DFT results

1. CaZrO3 in Cmcm: r2SCAN hole mass (harmonic mean over directions) 0.991 m_e
2. Hf2Ge in I4/mcm, Al substituting for Ge, 1 in 8: SG4 substitution energy 1.31 eV
3. orthorhombic Zn4Sr2Ba in Immm, No. 71, (100) facet, 8.8 Å thick: HSE06 calculated band gap 0.00 eV
4. monoclinic CdPb5S6 in C2/m, No. 12, (010) facet, 12.3 Å thick: HISS calculated band gap 2.13 eV
5. Ta2S3, film, in (110) orientation,, ~11 Å thick: PBEsol work function 3.50 eV
6. Sc2BiSe in R-3m, (10-10) surface, 3.4 Å film: PET-MAD-S 1.6 (machine-learned potential) surface energy 0.98 J/m²
7. Ta3WMo2N4 in P4mm, neutral W-on-Mo antisite (14-fold site), 40-atom cell: r2SCAN density of states within about 0.4 eV of the Fermi level 0.303 states/eV per atom
8. tetragonal GaNi2Ti2 in P4/mbm, No. 127, neutral Ti_Ga center, 30-atom simulation cell: r2SCAN density of states within about 0.4 eV of the Fermi level 0.720 states/eV per atom
9. MgLa2SnO6 in R-3, (11-20) surface, 11.4 Å film: HSE12 calculated smallest direct gap 4.772 eV
10. trigonal FeSrO6I in P312, No. 149, (11-20) facet, 5.2 Å thick: r²SCAN+rVV10 (remark: not the ground state) largest spin moment on one atom 2.088 μB
11. B1 GaN, (110) facet, 7.5 Å thick: optB88-vdW (remark: doubtful: it includes the strain energy of another functional's geometry) surface energy 1.90 J/m²
12. orthorhombic Al8P7As in Amm2, No. 38, neutral As_i center, 32-atom supercell, elemental reference states: PBEsol (remark: doubtful) formation energy 3.40 eV
13. hexagonal NbTa3C2N2 in P-6m2, No. 187, (11-20) facet, 4.5 Å thick: r2SCAN density of states within about 0.2 eV of the Fermi level 0.705 states/eV per atom
14. orthorhombic In3AgAu2YCa2 in Amm2, No. 38: r2SCAN lattice constant a 3.880 Å, lattice constant b 13.67 Å, lattice constant c 7.928 Å, density 8.020 g/cm³, mean distance to the nearest neighbour 2.944 Å, shortest distance between two atoms 2.843 Å
15. cubic AlMo in Fd-3m, No. 227: LDA (remark: doubtful: it includes the strain energy of another functional's geometry) formation energy -0.19 eV per atom
16. monoclinic Sn3Si4C3 in Cm, No. 8, neutral C_Si center (next to 4 Si), 30-atom supercell, elemental reference states: HSE06 (remark: doubtful: it includes the strain energy of another functional's geometry) formation energy 0.49 eV
17. tetra-auricupride (CuAu), Zn_Cu center, substituted fraction x = 1/16: mBEEF (remark: doubtful: it includes the strain energy of another functional's geometry) substitution energy -0.29 eV
18. monoclinic Cu2SiS3, substitutional vanadium impurity at the silicon site, 12.5% V doping: PBEsol calculated gap between filled and empty levels 0.103 eV
19. trigonal FeV2 in P-3m1, No. 164, (10-10) facet, 14.0 Å thick: r2SCAN mean distance to the nearest neighbour 2.400 Å, distance between the film's outermost nuclei 12.87 Å, shortest distance between two atoms 2.196 Å
20. monoclinic AgPd8Fe2 in C2/m, No. 12, (100) facet, 13.2 Å thick: EAM (force field) surface energy 1.87 J/m²
21. Ba2GaSe in Cmcm, (001) surface, 9.0 Å film: SG4 work function 2.07 eV
22. CdSnAsSb in R3m, (11-20) surface, 8.9 Å film: optB86b-vdW calculated smallest direct gap 0.476 eV
23. Ge6SSeTe4 in P3m1, Sn substituting for Ge (site 3 of 6), 4.17% Sn: rVV10 calculated widest gap near the Fermi level 0.462 eV, calculated gap between filled and empty levels 0.462 eV
24. PtPd14Bi in Amm2: rev-vdW-DF2 density of states within about 0.4 eV of the Fermi level 1.522 states/eV per atom